DFT results

## cubic MgCd3O4 in P-43m, -1.5% uniaxial strain along [110]
MACE-MPA-0+D3(BJ) (machine-learned potential) results
V/N: 15.2 Å^3/atom

## hexagonal Mn3Ge in P63/mmc, -2.25% uniaxial strain along [0001]
DFT-r2SCAN results
V/N: 13.9 Å^3/atom

## rhombohedral B7As2Sb5 in R3m
DFT-PBEsol results
CBM effective mass: 0.30 m_e

## NbVWSi6 in Fmm2
optB88-vdW results
remark: doubtful: it includes the strain energy of another functional's geometry
ΔHf: -0.22 eV per atom

## trigonal In3AlP2Sb2 in P3m1, on the lattice of Ga3AlP2Sb2
DFT-PBEsol results
mean density of states in a window of roughly ±0.2 eV centred on EF: 0.124 states/eV per atom

## tetragonal Zn5S4Te in I-4
BLYP+D3(BJ) results
CBM effective mass: 0.15 m_e

## Ra4SbP3H4 in R3m
DFT-r2SCAN results
remark: doubtful
static εr: 15.2

## tetragonal ZrTi2Cu in P4/mmm
r2SCAN+rVV10 results
mean density of states in a window of roughly ±0.2 eV centred on EF: 0.935 states/eV per atom
average electron speed at the Fermi level: 2.158 10⁵ m/s
orientationally averaged unscreened plasma frequency: 2.834 eV
ħω_p,ab: 3.208 eV
Drude ħω_p (c-axis component): 1.872 eV
orientationally averaged ρλ figure of merit: 17.84 10⁻¹⁶ Ω m²

## monoclinic Cu2ZnSnSeTe3 in Cm
MACE-MPA-0 (machine-learned potential) results
lowest zone-center optical phonon frequency (negative if imaginary): 49.90 cm^-1

## tetragonal ScSbSe in P4/nmm
DFT (LDA) results
V/N: 22.8 Å^3/atom

## triclinic In5SnBi3Te in P1
MACE-MPA-0+D3(BJ) (machine-learned potential) results
ΔHf: 0.03 eV per atom

## Li2Mg2AsP in P-4m2, 1 + 1 superlattice
PET-OMAD-S (machine-learned potential) results
V/N: 18.5 Å^3/atom

## rhombohedral BaV2As2O11 in R-3m
DFT-HSE06 results
V/N: 14.1 Å^3/atom

## trigonal RbLiSnCl6 in P312, -0.8% biaxial strain in the (0001) plane
PET-OMat-S+D3(BJ) (machine-learned potential) results
E(ε) − E(0): 0.340 meV atom⁻¹
average in-plane stress (tensile positive): -0.243 GPa

## chalcopyrite copper indium telluride
DFT-HSE06 results
lowest zone-center optical phonon frequency (negative if imaginary): 51.67 cm^-1

## rhombohedral TaNiSi4 in R-3m
DFT-r2SCAN results
ΔHf: -0.20 eV per atom

## Pt3Au2Cu in P-3m1, -1% uniaxial strain along [1-100]
DFT-PBEsol results
V/N: 15.1 Å^3/atom

## tetragonal IrCu8 in I4/mmm
DFT-r2SCAN results
cell length a: 7.627 Å
cell parameter along the c axis: 3.656 Å
calculated density: 10.94 g/cc
average nearest-neighbor distance: 2.516 Å
minimum first-shell coordination distance d_min of Ir: 2.565 Å
largest Ir–ligand distance in the first coordination shell: 2.584 Å

## Al3PAs2 in I-4m2, +1.6% biaxial strain in the (110) plane, other dimensions held
DFT-PBEsol results
E(ε) − E(0): 5.731 meV atom⁻¹
average in-plane stress (tensile positive): 2.579 GPa

## cubic MgCa3O4 in P-43m, on the lattice of MgCd3O4
DFT-r2SCAN results
lowest zone-center optical phonon frequency (negative if imaginary): 146.9 cm^-1

## rhombohedral diniobium nitride in R-3m, at 8 GPa
r2SCAN+SOC results
mean density of states in a window of roughly ±0.2 eV centred on EF: 0.663 states/eV per atom
average electron speed at the Fermi level: 4.131 10⁵ m/s

## Sn2Cd3Se2Te3 in R3m, on the lattice of Sn2Ge3Se2Te3
DFT-HSE06 results
mean density of states in a window of roughly ±0.2 eV centred on EF: 0.104 states/eV per atom

## orthorhombic Mg4HgSeTe4 in Imm2
PET-OMAD-S (machine-learned potential) results
Voigt–Reuss–Hill shear modulus: 10.16 GPa
VRH Young's modulus: 27.86 GPa
highest phonon frequency at q = 0 for the cell used in the calculation: 275.7 cm^-1
VRH Poisson's ratio: 0.372
longitudinal wave speed cL in a polycrystal: 3.298 km/s
polycrystalline shear wave velocity: 1.490 km/s

## Si2S in Cmcm, at 2 GPa
vdW-DF-C09 results
V/N: 20.1 Å^3/atom

## Li2BaHfO4 in I-42m
DFT-PBEsol results
remark: without LO-TO splitting
top zone-centre optical mode: 681 cm^-1

## Rh5Ge3 in Cmmm, on the lattice of Rh5Sn3
rev-vdW-DF2 results
mean density of states in a window of roughly ±0.2 eV centred on EF: 0.521 states/eV per atom

## trigonal Mg3Zn3S4Te2 in P3m1
DFT-r2SCAN results
mh* (harmonic average over directions): 0.450 m_e

## monoclinic In3AlAs2SbP in Cm
DFT-r2SCAN results
V/N: 27.8 Å^3/atom

## SnGe4O9 in C2
DFT-PBEsol results
CBM effective mass: 1.16 m_e

## trigonal AlAgSeS in P3m1
DFT-PBEsol results
lowest zone-center optical phonon frequency (negative if imaginary): 20.32 cm^-1

## monoclinic Mg2CdZnSe4 in Cm, +1.6% biaxial strain in the (001) plane, other dimensions held
DFT-PBEsol results
remark: without LO-TO splitting
top zone-centre optical mode: 281 cm^-1

## rhombohedral InSbTe3 in R3m, +3% shear strain between [1-100] and [0001]
HSE06+D3(BJ) results
calculated band-gap energy: 0.24 eV